Simulation summary

Calculations on Mn2 O12 Si4 Ti1 (#2) (compare: mixture) with LDA against the same mixture relaxed again yield an energy above the competing phase assemblage in the local-density approximation of 50 meV/atom.